First-principles data

Calculations on ordered Ba0.5Sr0.5AgP (P-3m1) with MACE-MPA-0 (machine-learned potential) yield an elastic constant C44 of 29.50 GPa, a polycrystalline Poisson's ratio ν (Hill average) of 0.255, a longitudinal acoustic velocity (polycrystalline average) of 4.173 km s⁻¹, a transverse elastic wave velocity in the polycrystal of 2.393 km s⁻¹ and a Debye temperature from elastic constants of 270.6 K.
Calculations on Ba2SrCl6 (P-62m) (on the lattice of Ba2SrBr6) with r2SCAN yield an elastic constant C44 of 9.02 GPa.
Calculations on BaZnGe2O6 (R-3) (on the lattice of SrZnGe2O6) with MACE-MPA-0 (machine-learned potential) yield an elastic constant C44 of 26.07 GPa, a polycrystalline Poisson's ratio ν (Hill average) of 0.358, a longitudinal acoustic velocity (polycrystalline average) of 6.149 km s⁻¹, a transverse elastic wave velocity in the polycrystal of 2.890 km s⁻¹ and a Debye temperature from elastic constants of 404.9 K.
Calculations on TaPd8 (I4/mmm) with PET-OMat-S (machine-learned potential) yield an elastic constant C44 of 89.72 GPa, a polycrystalline Poisson's ratio ν (Hill average) of 0.338, a longitudinal acoustic velocity (polycrystalline average) of 4.566 km s⁻¹, a transverse elastic wave velocity in the polycrystal of 2.257 km s⁻¹ and a Debye temperature from elastic constants of 303.2 K.
Calculations on CoPt4Zn (P4/mmm) with PET-OMat-S (machine-learned potential) yield an elastic constant C44 of 84.61 GPa, a polycrystalline Poisson's ratio ν (Hill average) of 0.333, a longitudinal acoustic velocity (polycrystalline average) of 4.189 km s⁻¹, a transverse elastic wave velocity in the polycrystal of 2.098 km s⁻¹ and a Debye temperature from elastic constants of 287.0 K.
Calculations on AgNaIn2Te4 (I-42m) with PET-OMat-S+D3(BJ) (machine-learned potential) yield an elastic constant C44 of 7.33 GPa, a polycrystalline Poisson's ratio ν (Hill average) of 0.392, a longitudinal acoustic velocity (polycrystalline average) of 2.878 km s⁻¹, a transverse elastic wave velocity in the polycrystal of 1.212 km s⁻¹ and a Debye temperature from elastic constants of 124.4 K.
With PBEsol, we obtain for FeCo4Zn2Sn (P4/mmm) an elastic constant C44 of 131.5 GPa, a polycrystalline Poisson's ratio ν (Hill average) of 0.326, a longitudinal acoustic velocity (polycrystalline average) of 5.546 km s⁻¹, a transverse elastic wave velocity in the polycrystal of 2.821 km s⁻¹ and a Debye temperature from elastic constants of 411.4 K.
With SevenNet-0 (machine-learned potential), we obtain for Zr2AlC MAX phase an elastic constant C44 of 48.60 GPa, a polycrystalline Poisson's ratio ν (Hill average) of 0.333, a longitudinal acoustic velocity (polycrystalline average) of 5.890 km s⁻¹, a transverse elastic wave velocity in the polycrystal of 2.948 km s⁻¹ and a Debye temperature from elastic constants of 378.6 K.